Computed values

[HSE06 ΔSCF on r2SCAN+rVV10 geometries] hydroxylated α-cristobalite SiO2(101) (single silanols, 4.9 OH/nm²), O atom (in C4H11HfO3; bonded to H and Hf; accepting an H bond from O) of the adsorbed product of the step O-Hf(OEt)3* + H2O → O-Hf(OH)(OEt)2* + EtOH (earlier: Hf(OEt)4 monomer binds at O-H and loses OEt as EtOH), coverage 0.61 per nm² (remark: its lab check passed, but had no case like this; the product may have lower forms): O 1s XPS binding energy referred to the vacuum level of the surface before adsorption and calibrated to a single measured peak = 537.62 eV, XPS chemical shift of O 1s from the substrate component = -0.34 eV
[r2SCAN ΔSCF on r2SCAN+rVV10 geometries] bare α-Al2O3(0001), surface O atom (bonded to 2 Al, and to Si of the adsorbate; 0.2 Å above the adsorbate-free surface's top heavy atom; one of 3 alike) beside reacted SiH2I2 (split into SiH (on O), H (on Al) and 2 × I (on Al)), coverage 0.73 per nm² (remark: its lab check passed, but had no case like this; other products may be lower): O 1s XPS binding energy referred to the vacuum level of the surface before adsorption and calibrated to a single measured peak = 536.55 eV, XPS chemical shift of O 1s from the substrate component = 1.21 eV, O 1s XPS shift due to initial-state effects, measured from the substrate's own peak = 0.91 eV, final-state (screening) contribution to the O 1s binding energy shift from the substrate line = 0.30 eV
[PBEsol ΔSCF on r2SCAN+rVV10 geometries] hydroxylated monoclinic HfO2 (-111) facet with 2.3 terminal OH and 2.3 μ-OH groups per nm², surface O atom (bonded to 2 Hf, and to Al of the adsorbate; 0.7 Å below the adsorbate-free surface's top heavy atom) beside the adsorbed product of the step O-H* + AlEt3 → O-AlEt2* + C2H6, coverage 0.76 per nm² (remark: its lab check passed, but had no case like this; the product may have lower forms): O 1s XPS binding energy referred to the vacuum level of the surface before adsorption and calibrated to a single measured peak = 535.26 eV, XPS chemical shift of O 1s from the substrate component = -0.09 eV